Compound & Symmetry & System & Functional & Result \\
\hline
KCO2F & P1 & - & r2SCAN & atomic volume 16.0 Å³/atom \\
Zn$_3$Al$_4$Zr$_3$N$_{10}$ & R3m & gap: HSE06, wavelength: 589, thickness: 500 & r2SCAN & calculated Kane energy E$_P$ of the lowest direct interband transition 0.00 eV \\
Cs2Mo3As3 & P-6m2 & - & a learned potential, at 300 K with vibrations, on a structure that the potential relaxed and DFT didn't & mean atomic volume at T = 300 K from a machine-learned force field with lattice vibrations 27.82 Å³/atom \\
Na$_2$NiP$_2$ & Cmcm & - & r2SCAN & calculated Kane energy E$_P$ of the lowest direct interband transition 1.88 eV; calculated absorption onset relative to the band gap 0.23 eV \\